Simulation summary

Formula & Symmetry & System & Theory & Calculated band gap [eV] \\
\hline
Ba2IP & No. 166 & (11-20) slab, film thickness 11.7 Å & vdW-DF-C09 & 1.20 \\